First-principles data

compound, system, theory, remark, result
oxygen vacancy near the a-Al2O3/a-SiO2 interface, "2.1 Å into the amorphous Al2O3 from interface 1, total charge +2, reaction: H in the O vacancy + H on a nearby anion → the vacancy + H2", HSE06 hybrid DFT, one path at one site in one model; an end point may not be fully relaxed; may include a change elsewhere in the stack; not checked against measurements, energy of the transition state relative to the final state 1.04 eV
(10-10) face of GaN with one F adsorbed on each topmost Ga site and one H on each topmost N site, "etch step *GaF + *NH + HF(g) + H2O(g) → *GaF-F + *NH-H + H2O(g) (HF splitting its H-F bond over GaF and NH, with H2O as the proton's relay), A_cell = 0.99 nm²", RPBE//r2SCAN+rVV10, not checked against measurements; a higher saddle may lie on the way; the saddle covers only a later part of the step; the saddle covers only part of the step, ΔE‡_rev (adsorbed products → TS) 0.28 eV
"monoclinic HfO2(-111) surface, hydroxylated to 2.3 terminal OH nm⁻² and 2.3 bridging OH nm⁻², with 2.3 H2O nm⁻²", "reaction O-H* + SiH3(NiPr2) → O-SiH3* + HNiPr2 (first ligand exchange), in-plane supercell area 1.31 nm²", HSE06-D3(BJ)//r2SCAN+rVV10, r2SCAN+rVV10 missed its lab check on barriers; a higher saddle may lie on the way; the by-product is still bonded, ΔE‡_rev (adsorbed products) 0.81 eV
an O vacancy near the interface of HfSiO4 on Si(001), "0.4 Å into the amorphous HfSiO4 from interface 1, the upper (001) face of Si against HfSiO4, total charge +2, reaction: H in the O vacancy + H on a nearby anion → the vacancy + H2", r2SCAN meta-GGA, one path at one site in one model; not checked against measurements, energy of the transition state relative to the final state 0.68 eV
Si DB backed by three Si atoms near the Si(001)/HfO2 interface, "0.6 Å into the Si from interface 1, the upper (001) face of Si against HfO2, total charge 0, reaction: Si• + NH3 → Si-NH2 + H", HSE06 hybrid DFT, "one path at one site in one model; the bonds that change differ from those named; the released atom ends up bonded, not free; the products have a lower arrangement; not checked against measurements", energy of the transition state relative to the final state 0.80 eV
"near-interface regular Si–O bond, a-HfO2 on a-SiO2", "1.3 Å into the amorphous SiO2 from interface 1, total charge 0, reaction: among the atoms of Si-O + HCl, a step that breaks Cl-H and forms O-H and Si-Cl", RPBE, "one path at one site in one model; a more direct path may be much lower; the climb out of an intermediate well exceeds this barrier; more than one step, with one saddle converged; not checked against measurements", energy of the transition state relative to the final state 0.29 eV
slab of Ge(111) whose top-layer atoms are each capped with one H, "etch step (*Ge)GeF3 + HF(g) + NH3(g) → *GeH + GeF4(g) + NH3(g) (HF breaking the last Ge-Ge back bond, with NH3 as the proton's relay; once the site has reacted with 2 HF), A_cell = 1.25 nm²", rev-vdW-DF2//r2SCAN+rVV10, r2SCAN+rVV10 missed its lab check on barriers; a higher saddle may lie on the way; a lower path may exist; may include the relief of strain in an etched pit; the saddle covers only a later part of the step; the saddle covers only part of the step, ΔE‡_rev (adsorbed products → TS) 0.44 eV
clean Si(001)-2×1 with rebonded SB steps, "reaction C2H2(g) → C2H2* (addition to dangling bonds; one C atom bonds to each site) at two neighbouring rebonded atoms at a step's foot (bare Si and bare Si), 4.73 nm² cell", RPBE//r2SCAN+rVV10, "r2SCAN+rVV10 missed its lab check on barriers; a barrierless path may exist; a higher saddle may lie on the way; a lower path may exist; a structure isn't fully relaxed; its electronic state is in doubt; the saddle may be that of another motion; the steps were kept buckled, though a level form with spins is lower in some methods", ΔE‡_rev 2.25 eV
V_O near the orthorhombic Hf0.5Zr0.5O2(100)/amorphous Al2O3 interface, "5.9 Å into the orthorhombic Hf0.5Zr0.5O2 from interface 1, total charge 0, reaction: among the atoms of the O vacancy + H2, a step that breaks Zr-H and Hf-H and forms Hf-H", HSE06 hybrid DFT, one path at one site in one model; a more direct path may be much lower; a doubtful saddle; no saddle lies above both ends; not checked against measurements, energy of the transition state relative to the final state 0.83 eV
α-cristobalite SiO2 cut along the (101) plane and hydroxylated to 4.9 Q³ Si–OH groups per nm², "etch step (*O)3SnF + HF(g) → (*O)2SnF2···*OH (HF adding across the Sn-O back bond; Sn in place of the reacting Si atom), A_cell = 1.63 nm²", r2SCAN+rVV10, this method missed its lab check on barriers; the product has a lower form, "backward activation energy Ea,b 0.51 eV"
Si dangling bond back-bonded to three C atoms near the SiO2/4H-SiC(1-100) interface, "0.2 Å into the 4H-SiC from interface 1, total charge 0, reaction: Si• + H2O → Si-OH + H", HSE06 hybrid DFT, one path at one site in one model; the products have a lower arrangement; not checked against measurements, energy of the transition state relative to the final state 0.65 eV; ΔE = E_final − E_initial 0.60 eV
Co(0001) clean surface, "reaction MoF6 → MoF5* + F* (dissociative adsorption), in-plane supercell area 0.84 nm²", r2SCAN+rVV10, this method missed its lab check on barriers; a higher saddle may lie on the way; the saddle covers only a later part of the step; the saddle covers only part of the step, ΔE‡_rev 0.21 eV
clean anatase TiO2 (001) slab, "etch step *Ti + *OH + HCl(g) → *Ti-Cl + H2O(g) (HCl turning OH into H2O; once the site has reacted with 1 HCl), 1.28 nm² slab cell", rev-vdW-DF2//r2SCAN+rVV10, "not checked against measurements; a higher saddle may lie on the way; a lower path may exist; a spin crossing wasn't calculated; other bonds change too; the path doesn't form the gaseous product; the saddle covers only a later part of the step; the saddle covers only part of the step; the surface is metastable, as it has a lower form", "barrier for the reverse step, starting from the adsorbed products 1.75 eV"
a regular As-As bond near the interface of Al2O3 on As-terminated GaAs(001), "1.5 Å into the GaAs from interface 2, the lower As-terminated (001) face of GaAs against Al2O3, total charge +1, reaction: among the atoms of As-H-As, a step that breaks As-H, As-As and O-Al and forms As-As, As-Al and O-H", HISS, "one path at one site in one model; a more direct path may be much lower; an end point may not be fully relaxed; more than one step, with one saddle converged; the products have a lower arrangement; not checked against measurements", energy of the transition state relative to the final state 0.62 eV
β-Si3N4(0001) with 6.0 NH2 and 6.0 NH per nm², "etch step (*N)SiF3 + HF(g) + HF(g) → *NH + HF(g) + SiF4(g) (HF breaking the last Si-N back bond, with a second HF as the proton's relay; once the site has reacted with 2 HF; the site also has a dative bond), 1.50 nm² cell", ωB97M-V//r2SCAN+rVV10, r2SCAN+rVV10 missed its lab check on barriers; a higher saddle may lie on the way; a lower path may exist; the reference surface relaxed to a lower form; the saddle covers only a later part of the step; the saddle covers only part of the step, "barrier for the reverse step, starting from the adsorbed products 2.45 eV"
Si dangling bond back-bonded to three C atoms near the Al2O3/4H-SiC(0001) interface, "0.8 Å into the 4H-SiC from interface 1, the Si face, (0001), of 4H-SiC against Al2O3, total charge 0, reaction: Si• + HCl → Si-Cl + H", RPBE, one path at one site in one model; a doubtful saddle; no saddle lies above both ends; the path dips below its end; not checked against measurements, energy of the transition state relative to the final state 0.60 eV